A thin film exposing the (110) face of NiPtZn$_{2}$ (about 9 Å thick ({101} on the underlying tetragonal axes), with Pd for the outermost Ni) was studied in r²SCAN, where its electron work function equals 4.86 eV.
Within HSE06, a thin film exposing the (11$\bar{2}$0) face of As (about 10 Å thick) (remark: doubtful) is found to have an electron work function of 4.88 eV.